DFT results

| formula | space group | case | method | remark | formation energy (charge +2, Fermi level at VBM) [eV] | formation energy (charge +1, Fermi level at VBM) [eV] | formation energy (charge 0, Fermi level at VBM) [eV] |
|---|---|---|---|---|---|---|---|
| Hg$_2$ZnS$_3$ | Cmc2$_1$, #36 | sulfur on the mercury site ($\mathrm{S_{Hg}}$), at the allowed chemical potentials that minimize its formation energy | r2SCAN with HSE06 band edges | further charges may be stable | 0.81 | 1.03 | 1.59 |